DFT results

With r2SCAN, we obtain for ordered InP₀.₈As₀.₂ (space group R3m, #160) (remark: doubtful: it includes the strain energy of another functional's geometry) an E_f of -0.4 eV atom⁻¹. Calculations on silver sulfide (Ag₂S) (space group Pn3̄m, #224) with WC yield an E_f of 0.1 eV atom⁻¹. In the lab, Ag2S (α) shows a formation enthalpy of -32.6 kJ/mol (298.15 K). With PBE+U, we obtain for CsGdHgSe₃ (space group Cmcm, #63) an E_f of -1.5 eV atom⁻¹. With PBEsol, we obtain for ordered InGa₀.₅Al₀.₅Se₃ (space group Cm, #8) an E_f of -0.6 eV atom⁻¹.